crystal, functional, E − E_start [eV]
"Si: silicon with 2 B, 1 F and 1 H added, and 1 Si removed, in charge state −1, structure ea887b", PBEsol, -0.01